Simulation summary

We ran HSE06 on a •Si≡C3 center with F added close to the interface of SiO2 with (11-20)-oriented 4H-SiC (depth 0.8 Å in 4H-SiC, interface 2) (remark: one site in one model; the site was built around H, so may be tight; a lower structure may be missing; not checked against measurements) and found that its binding energy (positive if bound) relative to interstitial F 5.7 Å into the 4H-SiC (Fermi level at the VBM of 4H-SiC) is 4.24 eV, its binding energy (positive if bound) relative to interstitial F 5.7 Å into the 4H-SiC (Fermi level at mid-gap of 4H-SiC) is 6.14 eV and its binding energy (positive if bound) relative to interstitial F 5.7 Å into the 4H-SiC (Fermi level at the CBM of 4H-SiC) is 4.50 eV.